DFT results

AlMnNd<sub>3</sub>S<sub>7</sub> (P6<sub>3</sub>), (10-10) slab, top layer a half-occupied layer of Mn, then 2 S, from the bulk band edges by DFT-r2SCAN (remark: 4f levels left out) => ionization potential 4.92 eV
ordered Sn<sub>0.25</sub>Ge<sub>0.5</sub>Si<sub>0.25</sub> (I-42d), (101) slab, top layer a half-occupied layer of Ge, then Sn, from the bulk band edges by DFT-HSE06 => ionization potential 4.52 eV
B20 RuGe (P213), (111) surface, ending in 3 Ru over 3 Ge, from the bulk band edges by DFT-HSE06 => ionization potential 4.62 eV
NiCoCr4S8 (F-43m), (110) surface, ending in half a plane of S over half a plane of Cr, half a plane of S and NiCoCr2S4, from the bulk band edges by DFT-HSE06 => ionization potential 6.33 eV
CuPt-ordered InGaAs2 (R3m), (11-20) surface, ending in InGaAs2 over InGaAs2, from the bulk band edges by DFT-HSE06 => ionization potential 5.09 eV
La<sub>4</sub>As<sub>2</sub>O<sub>3</sub>S<sub>6</sub> (Iba2), (010) slab, top layer a half-occupied layer of O, then LaS, from the bulk band edges by DFT-HSE06 => ionization potential 5.71 eV
PdNa<sub>2</sub>O<sub>3</sub> (C2/m), (001) slab, top layer a half-occupied layer of Na, then 3 O, from the bulk band edges by DFT-HSE06 (remark: The ionisation energy lies outside the usual range, so it may be wrong) => ionization potential 2.51 eV
AgYTeS (R-3m), (10-14) slab, top layer S, then Ag, from the bulk band edges by DFT-HSE06 => ionization potential 5.45 eV
Ba2LaMoO6 (C2/m), (001) surface, ending in half a plane of La over O, from the bulk band edges by r2SCAN+U (remark: The ionisation energy lies outside the usual range, so it may be wrong) => ionization potential 1.57 eV
RhSi<sub>3</sub>P<sub>3</sub> (P2<sub>1</sub>), (001) slab, top layer P, then SiP, from the bulk band edges by DFT-HSE06 => ionization potential 5.91 eV
CdAl4O7 (C2/c), (110) surface, ending in O over Al, from the bulk band edges by DFT-r2SCAN => ionization potential 6.98 eV
MoScO<sub>4</sub> (Pbcn), (110) slab, top layer O, then Mo, from the bulk band edges by r2SCAN+U => ionization potential 5.57 eV
ZnLaPO (P4/nmm), (100) slab, top layer ZnLaPO, then ZnLaPO, from the bulk band edges by DFT-HSE06 => ionization potential 4.16 eV
chromium nitride (CrN) (Immm), (101) slab, top layer N, then Cr, from the bulk band edges by DFT-r2SCAN => ionization potential 5.83 eV
paralstonite barium calcium carbonate, (11-22) slab, top layer O, then O, O and Ba<sub>3</sub>C<sub>2</sub>O<sub>4</sub>, from the bulk band edges by DFT-r2SCAN => ionization potential 5.67 eV
Ag<sub>2</sub>BaTe<sub>2</sub> (Pnma), (210) slab, top layer 2 Ag, then Ba, from the bulk band edges by DFT-HSE06 => ionization potential 4.38 eV
VMg<sub>2</sub>O<sub>4</sub> (I4<sub>1</sub>/amd), (110) slab, top layer a half-occupied layer of Mg<sub>2</sub>O<sub>4</sub>, then V, from the bulk band edges by DFT-HSE06 => ionization potential 5.83 eV
huangite CaAl<sub>6</sub>S<sub>4</sub>O<sub>28</sub>H<sub>12</sub>, (0001) slab, top layer O (out of 4 O), then S, 3 O (out of 4 O) and 3 H, from the bulk band edges by r2SCAN+rVV10 => ionization potential 9.13 eV
CdLiCsP<sub>2</sub>O<sub>7</sub> (Pmc2<sub>1</sub>), (210) slab, top layer a half-occupied layer of O, then a half-occupied layer of Cs<sub>2</sub>Li<sub>4</sub>O<sub>4</sub>, a half-occupied layer of O and O, from the bulk band edges by DFT-HSE06 => ionization potential 7.72 eV
ZrLa<sub>2</sub>S<sub>5</sub> (Pnma), (100) slab, top layer ZrS, then 2 S, from the bulk band edges by DFT-r2SCAN => ionization potential 5.55 eV
norsethite barium magnesium carbonate (R-3m), (10-14) slab, top layer O, then 2 O, from the bulk band edges by DFT-r2SCAN => ionization potential 6.16 eV
BiCa<sub>4</sub>PO (I4mm), (100) slab, top layer BiCa4PO, then BiCa4PO, from the bulk band edges by DFT-HSE06 => ionization potential 3.84 eV
SbO<sub>5</sub>As (P2<sub>1</sub>2<sub>1</sub>2<sub>1</sub>), (011) slab, top layer O, then O, As and O, from the bulk band edges by DFT-r2SCAN => ionization potential 8.88 eV
rubidium dihydrogen phosphite (RbH<sub>2</sub>PO<sub>3</sub>) (P2<sub>1</sub>/c), (010) slab, top layer a half-occupied layer of H, then O (out of H<sub>2</sub>O), RbO, P, O, 2 H (out of H<sub>2</sub>O), O, a half-occupied layer of H and RbO, from the bulk band edges by DFT-HSE06 => ionization potential 7.16 eV